Formula & Symmetry & Method & Remark & Energy of mixing from MgCdZn2S4 and MgCdZn2Se4 in the P3m1 structure [meV/atom] \\
\hline
monoclinic Mg$_{3}$Cd$_{3}$Zn$_{6}$Se$_{4}$S$_{8}$ & Cm, monoclinic & PBE & doubtful: it includes the strain energy of another functional's geometry & 3.599 \\